Simulation summary

BiYCaSe4 (P2/m, no. 10)
functional: r2SCAN+rVV10
rms atomic displacement of calcium per Cartesian direction at 298 K: 0.103 Å
rms atomic displacement of yttrium per Cartesian direction at 298 K: 0.092 Å
rms atomic displacement of bismuth per Cartesian direction at 298 K: 0.105 Å
rms atomic displacement of selenium per Cartesian direction at 298 K: 0.098 Å